Computed values

compound; symmetry; case; functional; result; experimental value
monoclinic Zn2TiTe4; P21/m; -; r2SCAN+rVV10; volume 27.7 Å³/atom; -
GdFeO3-type BiRhO3; -; -; r2SCAN; bulk modulus 194 GPa; -
hexagonal Na3Ba3GaAs4; P63mc; -; r2SCAN; volume 30.3 Å³/atom; -
monoclinic ReRhP2; C2/m; -; r2SCAN+rVV10; magnetic moment 0.00 μB/atom; -
MgB4O7; P6122; -; r2SCAN; formation energy -2.66 eV/atom; -
tetragonal MgHg7Te8; P-4m2; -; r2SCAN+rVV10; magnetic moment 0.00 μB/atom; -
Cs2BaTiSe5; Pnma; (010) surface; r2SCAN+rVV10; surface energy 0.22 J/m2; -
trigonal molybdenum monoxide; P-3m1; -; r2SCAN; "density 7.19 g/cm³; energy above competing phases 210 meV/atom; cohesive energy 5.61 eV/atom; states at Fermi level 0.21 per eV per atom"; -
monoclinic Pt2Au2ZrO5; P21/m; -; r2SCAN; formation energy -1.32 eV/atom; -
Mn2VTe5; P-1; -; r2SCAN+rVV10; "density 6.47 g/cm³; energy above competing phases 21 meV/atom; cohesive energy 3.53 eV/atom; states at Fermi level 0.41 per eV per atom"; -
orthorhombic Ti8Co2CuC8; Cmme; -; r2SCAN; "shear modulus 145 GPa; Young's modulus 359 GPa"; -
triclinic YAgTa2Te6; P-1; -; r2SCAN+rVV10; volume 28.8 Å³/atom; -
CuMoO4; Cmcm; -; r2SCAN+U+rVV10; bulk modulus 80 GPa; CuMoO4 (γ, P-1): bulk modulus 62 GPa (second-order Birch-Murnaghan fit, B' fixed at 4, high-pressure powder XRD)
trigonal ScZrN; P3m1; no spin; r2SCAN; volume 16.2 Å³/atom; -
CaNbSe3; R-3; -; r2SCAN+rVV10; volume 25.8 Å³/atom; -
tetragonal SrCuIn5; I4mm; -; r2SCAN; magnetic moment 0.00 μB/atom; -
trigonal TeSe2; P-3m1; orbitals: Se Te; r2SCAN+D4; "calculated excess of a free layer's least direct gap over its band gap 0.55 eV; depth of a free layer's highest filled level below the vacuum's 5.73 eV; step in the vacuum level across a free layer 0.00 eV; calculated excess of a free layer's band gap over the crystal's 0.47 eV; net moment of a free layer 0 μB per nm²"; -
triclinic CoNiIr3In2; P1; -; r2SCAN; formation energy -0.08 eV/atom; -
orthorhombic Cs2Mn2InAsF6; C2221; -; r2SCANh; "calculated least direct gap 2.74 eV; density 5.19 g/cm³; energy above competing phases 115 meV/atom"; -
hexagonal Zr3Co3Ge2P; P-62m; -; r2SCAN; magnetic moment 0.00 μB/atom; -
monoclinic CuNiF8; C2/c; -; r2SCAN; "density 4.08 g/cm³; energy above competing phases 61 meV/atom; cohesive energy 2.95 eV/atom"; -
cubic LiMgAlP2; F-43m; -; r2SCANh; magnetic moment 0.00 μB/atom; -
trigonal BiGeSbO6; P312; -; r2SCAN; volume 12.8 Å³/atom; -
(112) tetragonal dinickel boride surface; I4/mcm; no spin; r2SCAN; work function 4.88 eV; -